Computed values

Formula	Space group	Method	C$_{44}$ [GPa]	Isotropic Poisson ratio (VRH)	Polycrystalline longitudinal elastic wave velocity v$_{l}$ [km s⁻¹]	S-wave velocity of the polycrystalline material [km s⁻¹]	Elastic Debye temperature θ$_{D}$ [K]
HgZn$_{2}$S$_{2}$Se	P3m1, trigonal	MACE-MPA-0 (machine-learned potential)	17.26	0.332	3.811	1.913	223.4
Rh-Ni-Pt compound Rh$_{4}$NiPt$_{5}$	P3m1, trigonal	PET-OMat-S (machine-learned potential)	21.99	0.398	4.252	1.749	240.6
K2NiCoH6	P-3m1, No. 164	MACE-MPA-0 (machine-learned potential)	5.33	0.285	4.406	2.416	344.4
calcium copper arsenide CaCu$_{2}$As$_{2}$	P4/nmm, tetragonal	SevenNet-0 (machine-learned potential)	9.20	0.426	4.123	1.479	191.0
sodium zinc aluminum selenide NaZn$_{2}$AlSe$_{4}$	I$\bar{4}$2m, tetragonal	PET-OMat-S (machine-learned potential)	22.80	0.345	4.052	1.970	224.1
barium strontium rhodium oxide Ba$_{3}$SrRh$_{2}$O$_{9}$	P$\bar{3}$m1, trigonal	PET-OMat-S (machine-learned potential)	52.00	0.265	4.997	2.827	370.3
Ti-Mo-Cu compound Ti$_{4}$MoCu$_{3}$	P4/mmm, tetragonal	EAM (force field)	82.92	0.325	5.394	2.746	369.6
Ti-Co compound TiCo$_{7}$	P$\bar{6}$m2, hexagonal	PET-OMat-S (machine-learned potential)	66.03	0.304	5.566	2.954	439.4